When Ni7Cu2 in I4/mmm is calculated with DFT (r2SCAN), the B_0 is 205 GPa.

When orthorhombic La₃As₂Se in Immm is calculated with DFT (r2SCAN), the B_0 is 71 GPa.

When orthorhombic Ca₃AsN is calculated with r²SCAN+rVV10, the B_0 is 67 GPa.

When MgHg2Te3 in Cc is calculated with r²SCAN+rVV10, the B_0 is 41 GPa.

We ran DFT (r2SCAN) on rhombohedral Pr₃TbO₆ in R3̄ and found that its B_0 is 133 GPa.

When hexagonal LuInO₃ in P6₃cm is calculated with r²SCAN+rVV10, the B_0 is 170 GPa.

We ran DFT (r2SCAN) on trigonal Ti₃CrAl₂ in P3̄m1 and found that its B_0 is 142 GPa.

We ran DFT (r2SCAN) on tetragonal ordered Sn₀.₅Ge₀.₅O₂ in I4₁md and found that its B_0 is 218 GPa.

When Mg3HgTe4 in I-42m is calculated with r²SCAN+rVV10, the B_0 is 40 GPa.

When tetragonal Zr₄NbZn₃ in P4/mmm is calculated with DFT (r2SCAN), the B_0 is 112 GPa.

When monoclinic Ho₅S₇ in C2/m is calculated with DFT (r2SCAN), the B_0 is 86 GPa.

When monoclinic HfZr₄C₄ in C2/m is calculated with DFT (r2SCAN), the B_0 is 187 GPa.